Simulation summary

Crystal; Space group; Case; Method; Result; measured
WC-type niobium(III) nitride; -; -; r2SCAN; "lattice parameter along the a axis 2.953 Å; unit-cell parameter c 2.876 Å; density 8.173 g/cm3; average nearest-neighbor distance 2.230 Å; smallest interatomic separation 2.230 Å"; "a = 2.95, c = 2.772 Å (WC type, N-deficient, NbN0.80-NbN0.90); NbN (phase not stated): density = 8470 kg/m³"
monoclinic Zr₂TiPtSi₄; Pm, no. 6; -; PBE; "lattice parameter along the a axis 5.040 Å; cell length b 3.756 Å; unit-cell parameter c 7.133 Å; lattice parameter β (conventional cell) 90.89 degrees"; -
tetragonal Zn₂TeSe; P4̄m2, no. 115; -; PBE; "lattice parameter along the a axis 4.220 Å; unit-cell parameter c 5.949 Å; density 5.287 g/cm3; average nearest-neighbor distance 2.553 Å; average distance from Zn to its 4 nearest neighbors 2.583 Å"; -
ScInYN3; P-3m1; -; PBE; "lattice parameter along the a axis 3.346 Å; unit-cell parameter c 16.19 Å"; -
trigonal In₄TeSe₂S; P3m1, no. 156; Sb dopant on a Se site (SbSe) (site 2 of 2), sublattice concentration 1/8; PBE+D3(BJ); "lattice parameter along the a axis 4.117 Å; unit-cell parameter c 16.69 Å; average nearest-neighbor distance at the 3-coordinate dopant site 2.770 Å; atomic volume change ΔΩ/Ω_0 1.052 %"; -
trigonal CdZnSSe; P3m1, no. 156; -; PBE; "lattice parameter along the a axis 4.089 Å; unit-cell parameter c 6.829 Å"; -
tetragonal WMoSi₄; P4/mmm, no. 123; -; LDA; "lattice parameter along the a axis 3.182 Å; unit-cell parameter c 7.778 Å; density 8.268 g/cm3; average nearest-neighbor distance 2.575 Å; smallest interatomic separation 2.557 Å"; -
BeZnSe2; P3m1; Br substituting for Se (next to 3 Be and 1 Zn), 1 in 18; PBE; "lattice parameter along the a axis 3.874 Å; unit-cell parameter c 6.418 Å; average nearest-neighbor distance at the 4-coordinate dopant site 2.633 Å; atomic volume change ΔΩ/Ω_0 1.918 %"; -